Simulation summary

La3Ga3Al2SnO14 [P321, trigonal], temp. 300 K
functional: r2SCAN
lattice thermal conductivity within one 100 nm grain (a): 1.1 W/(m K)
lattice thermal conductivity within one 100 nm grain (b): 1.1 W/(m K)
lattice thermal conductivity within one 100 nm grain (c): 1.8 W/(m K)

Mg2TaVO6 [R3, rhombohedral], temp. 300 K
functional: r2SCAN+U
lattice thermal conductivity within one 100 nm grain (a): 4.2 W/(m K)
lattice thermal conductivity within one 100 nm grain (b): 4.2 W/(m K)
lattice thermal conductivity within one 100 nm grain (c): 3.8 W/(m K)

Sr2FeF6 [P2_1/c, monoclinic], temp. 300 K
functional: r2SCAN+U
lattice thermal conductivity within one 100 nm grain (a): 1.2 W/(m K)
lattice thermal conductivity within one 100 nm grain (b): 1.6 W/(m K)
lattice thermal conductivity within one 100 nm grain (c): 1.4 W/(m K)

KBa3NbO6 [R-3c, rhombohedral], temp. 300 K
functional: r2SCAN
lattice thermal conductivity within one 100 nm grain (a): 1.9 W/(m K)
lattice thermal conductivity within one 100 nm grain (b): 1.9 W/(m K)
lattice thermal conductivity within one 100 nm grain (c): 2.2 W/(m K)

Ba2CaGa2P4 [C2/m, monoclinic], temp. 300 K
functional: r2SCAN+rVV10
lattice thermal conductivity within one 100 nm grain (a): 1.5 W/(m K)
lattice thermal conductivity within one 100 nm grain (b): 3.2 W/(m K)
lattice thermal conductivity within one 100 nm grain (c): 1.4 W/(m K)

Au2InTe3 [Cc, monoclinic], temp. 300 K
functional: r2SCAN+rVV10
remark: metallic, and in good metals electrons carry most of the heat; the lattice part leaves out scattering by electrons, so may be too high
lattice thermal conductivity within one 100 nm grain (a): 0.57 W/(m K)
lattice thermal conductivity within one 100 nm grain (b): 0.54 W/(m K)
lattice thermal conductivity within one 100 nm grain (c): 0.62 W/(m K)

Ag3NbTe2Se2 [Cmm2, orthorhombic], temp. 300 K
functional: r2SCAN+rVV10
lattice thermal conductivity within one 100 nm grain (a): 1.1 W/(m K)
lattice thermal conductivity within one 100 nm grain (b): 1.2 W/(m K)
lattice thermal conductivity within one 100 nm grain (c): 1.2 W/(m K)

ZnHfN2 [P3m1, trigonal], temp. 300 K
functional: r2SCAN
lattice thermal conductivity within one 100 nm grain (a): 6.8 W/(m K)
lattice thermal conductivity within one 100 nm grain (b): 6.8 W/(m K)
lattice thermal conductivity within one 100 nm grain (c): 3.3 W/(m K)

BeSiSb2 [I-42d], at 600 K
functional: r2SCAN+rVV10
lattice thermal conductivity within one 100 nm grain (a): 13 W/(m K)
lattice thermal conductivity within one 100 nm grain (b): 13 W/(m K)
lattice thermal conductivity within one 100 nm grain (c): 12 W/(m K)

high-temperature clinoenstatite (MgSiO3) [C2/c], at 600 K
functional: r2SCAN
lattice thermal conductivity within one 100 nm grain (a): 3.1 W/(m K)
lattice thermal conductivity within one 100 nm grain (b): 2.6 W/(m K)
lattice thermal conductivity within one 100 nm grain (c): 5.5 W/(m K)

Ba2MgBiAs [Cmc2_1, orthorhombic], temp. 300 K
functional: r2SCAN+rVV10
lattice thermal conductivity within one 100 nm grain (a): 2.0 W/(m K)
lattice thermal conductivity within one 100 nm grain (b): 0.75 W/(m K)
lattice thermal conductivity within one 100 nm grain (c): 1.3 W/(m K)

AlSe [P6_3/mmc, hexagonal], temp. 300 K
functional: r2SCAN+rVV10
lattice thermal conductivity within one 100 nm grain (a): 16 W/(m K)
lattice thermal conductivity within one 100 nm grain (b): 16 W/(m K)
lattice thermal conductivity within one 100 nm grain (c): 0.91 W/(m K)